First-principles data

Calculations on YScFe10 (Pmmm) with DFT-r2SCAN yield an yttrium site moment of -0.37 μ_B and a scandium site moment of -0.53 μ_B.
Calculations on La3MnNi8 (R3m) with DFT-r2SCAN yield a manganese site moment of 4.19 μ_B.
With r2SCAN+U+rVV10, we obtain for HgVBr3 (P-1) a vanadium site moment of 1.89 μ_B.
With r2SCAN+U, we obtain for SrLaCoFeO6 (Cm) a cobalt site moment of 1.58 μ_B and an iron site moment of 3.76 μ_B.
Calculations on Na3V(BO3)(PO4) (P21/m) with r2SCAN+U yield a vanadium site moment of 1.52 μ_B.
With DFT-r2SCAN, we obtain for EuAcPd4 (F-43m) a europium site moment of 6.87 μ_B and an actinium site moment of 0.06 μ_B.
Calculations on CaCu3Ga2Sb2O12 (Pn-3) with r2SCAN+U yield a copper site moment of 0.70 μ_B and an oxygen site moment of 0.07 μ_B.
With DFT-r2SCAN, we obtain for MnRh5Ga4 (P4/mmm) a manganese site moment of 4.00 μ_B.